Computed values

r2SCAN gives Au4 Ba1 Ga4 (P4/mbm, tetragonal) (nonmagnetic calculation) an energy of formation of -0.4 eV/atom.